DFT results

* GeSn2S4Se2 in C2/m: r²SCAN+D3(BJ) (remark: doubtful) conduction-band effective mass 0.45 m_0
* K5H4Br in R-3m, no. 166: vdW-DF3-opt2 (remark: doubtful) conduction-band effective mass 0.60 m_0